Simulation summary

When the gas-phase dissociation ZnMe2(py)⁺ → ZnMe2 + pyridine⁺ (py: pyridine) is calculated with ωB97M-V//ωB97X-D3(BJ) (remark: not checked against measurements), the ΔE_diss(0 K) is 2.07 eV.
When S substituting for Si at the Σ9 (221)[1-10] symmetric tilt grain boundary in fluorite CoSi2 (Si-site substitution, d = 2.0 Å from the GB plane, GB area per solute 1.27 nm²) is calculated with DFT-r2SCAN (remark: not checked against measurements), the bulk-to-segregation-site energy difference for the solute, substitutional in bulk CoSi2 as reference (negative = exothermic segregation) is -0.66 eV.
We ran HSE06-D3(BJ)//r²SCAN+rVV10 on the reaction [CHO2]* + MoCl5 → Cl* + [CHO2]MoCl4 at a full inhibitor layer of HCOOH (bound by HCOOH + NH2* → CHO2* + NH3; 4.3 per nm²), less one molecule per cell, on non-crystalline Si3N4 with 4.3 surface NH2 and 4.3 surface NH per square nanometer (in-plane cell area 1.16 nm²) (remark: not checked against measurements; its edge-sharing tetrahedra may be unusually reactive; one patch of a glass that a learned potential made; the separated products may be too high; the slab has a lower form) and found that its ΔE, separated reactants → separated products is 0.21 eV.
We ran HSE06 on r²SCAN+rVV10 geometries on a vacancy of O at the 180° domain wall on (11-20) in wurtzite ZnO (the armchair inversion boundary, charge +2, one defect per 116 Å² of wall, wall moving held flat) (remark: not checked against measurements) and found that its clean-wall barrier for an equal wall area is 0.965 eV.
When an In atom (bonded to 4 O; to 6 O without the defect; 2.55 Å from the defect) at an O vacancy holding one H (charge -1; as H on metal; the missing O was bonded to 3 In and 1 Ga; nearest metals In at 1.6 Å, In at 1.7 Å, In at 2.5 Å, In at 3.3 Å and In at 3.4 Å) in amorphous In-Ga-Zn oxide (In:Ga:Zn = 4:1:1) is calculated with LAK on r²SCAN geometries (remark: such values missed their lab check, which had only other elements; a learned potential made the glass; it may ionize in a larger cell; metals trap two of the electrons, and in HSE06 such forms are almost never as stable as charge +1), the ¹¹⁵In quadrupolar coupling constant C_Q is 221 MHz.
We ran PBEsol on rescaled r²SCAN geometries on a freestanding 1.94-nm-thick (100)-oriented thin film of intermetallic RhAl in #221 (13 atomic planes, both outermost planes Al, [010] transport at 300 K) (remark: not checked against measurements) and found that its conductance per unit width in the ballistic limit (Fermi energy shifted by -0.2 eV) is 12.3 G₀/nm, its conductance per unit width in the ballistic limit (Fermi energy shifted by -0.1 eV) is 14.6 G₀/nm, its conductance per unit width in the ballistic limit (Fermi energy shifted by +0.1 eV) is 17.6 G₀/nm and its conductance per unit width in the ballistic limit (Fermi energy shifted by +0.2 eV) is 19.2 G₀/nm.
We ran PBEsol ΔSCF on r²SCAN+rVV10 geometries on a surface Si atom (bonded to 3 O, and to N of the adsorbate; 1.7 Å below the adsorbate-free surface's top heavy atom) beside the adsorbed product of the step OH* + aniline → NHPh* + H2O on amorphous SiO2 with 4.1 OH per nm² (coverage 0.69 per nm²) (remark: its lab check passed, but had no case like this; one small patch, and a learned potential made the glass; the surface is metastable, as it has a lower form; the product may have lower forms) and found that its Si 2p3/2 binding energy (referenced to the vacuum level of the adsorbate-free surface, calibrated to one measured line) is 108.29 eV and its Si 2p3/2 binding energy shift relative to the substrate peak is -0.30 eV.
We ran HISS on a silicon dangling bond backed by two Si and one O near the interface of SiO2 on Si0.75Ge0.25(001) biaxially strained to Si (0.7 Å into the Si0.75Ge0.25 from interface 2, total charge 0, reaction: Si-H + HF → Si-F + H2) (remark: one path at one site in one model; an end point may not be fully relaxed; the products have a lower arrangement; not checked against measurements) and found that its back-reaction barrier, Eb,rev is 1.67 eV and its energy of the final state relative to the initial state is -0.22 eV.
We ran HSE06 (relaxed in HSE06) on fluorine substituting for oxygen in amorphous InGaZnO4 generated with a cooling rate of 3 K/ps (where the host O had one 1.97 Å bond to Zn and three bonds to In of 2.10, 2.27 and 2.45 Å) (remark: a learned potential made the glass; not checked against measurements; one site in one model) and found that its O vacancy filling energy relative to ½F2 (q = 0 empty, q = +1 filled, EF at the CBM, negative if exothermic) is -4.60 eV and its O vacancy filling energy relative to ½F2 (q = +2 empty, q = +1 filled, EF at the CBM, negative if exothermic) is -4.62 eV.
When CF3COOH on Mo(110) with one threefold-hollow O per two surface Mo atoms in a (2×1) arrangement (molecular adsorbate, areal density 0.89 nm⁻²) is calculated with r²SCAN+rVV10 (remark: at best metastable, as a reacted form is lower in r2SCAN+rVV10), the E_def(surface) is 0.16 eV, the adsorbate deformation energy is 0.48 eV, the adsorbate-surface interaction energy E_int at the adsorbed geometry is -1.83 eV and the nonlocal vdW term of the adsorption energy is -0.38 eV.
When tetrakis(tert-butoxo)hafnium adsorbed on a full inhibitor layer of trimethoxy(propyl)silane (bound by Si(nPr)(OMe)3 → SiC6H15O3* + ½ H2; 1.9 per nm²), less one molecule per cell, on bare Ru(0001) (1.57 nm² cell) is calculated with optB88-vdW//r²SCAN+rVV10 (remark: not checked against measurements), the molecular adsorption energy (negative if bound) is -1.53 eV.
When D023 Al3Zr in I4/mmm (D023 structure) is calculated with RPBE + Boltzmann transport (remark: the same calculation in r2SCAN missed its lab check), the ρa(673 K), phonon-limited is 22.9 micro-ohm cm, the ρc(673 K), phonon-limited is 46.9 micro-ohm cm and the phonon-limited electrical resistivity at 673 K, averaged over directions is 27.6 micro-ohm cm.